First-principles data

4H-SiC, B_{C}-Mg_{Si} associate, lowest-energy structure taken separately for each charge by HSE06 (remark: its two charges lie on unlike sites or axes; not checked against measurements) -> thermodynamic transition level ε(-1/-2) relative to the valence band maximum at a hydrostatic volumetric strain of -1.5% 1.981 eV, thermodynamic transition level ε(-1/-2) relative to the valence band maximum at a hydrostatic volumetric strain of +1.5% 1.937 eV, ε(-1/-2) − E_VBM at -2% biaxial (001) strain 2.269 eV, ε(-1/-2) − E_VBM at +2% biaxial (001) strain 1.559 eV, thermodynamic transition level (-1/-2) relative to the valence band maximum, uniaxial stress along [100] giving -1% strain, energetically preferred orientation 2.009 eV, thermodynamic transition level (-1/-2) relative to the valence band maximum, uniaxial stress along [100] giving +1% strain, energetically preferred orientation 1.927 eV